DFT results

| Formula | Space group | Functional | Remark | Enthalpy of mixing ΔH_mix from the Pmc21 end members SrTaNO2 and CaTaNO2 [meV per atom] |
|---|---|---|---|---|
| ordered Sr0.5Ca0.5TaNO2 | Pm, no. 6 | LAK | doubtful: it includes the strain energy of another functional's geometry | 8.878 |